DFT results

Crystal	Symmetry	System	Theory	Specific surface energy [J/m2]
La4CoNi(110)	Pmc21	no spin	r²SCAN	0.81
Ba2TiOF6(111)	Cc	-	r²SCAN+U+rVV10	0.44
NaGaGe2O6 clinopyroxene(100)	-	-	r²SCAN	0.94
Fe5Co4	I4/mmm	(210) surface	r²SCAN	2.84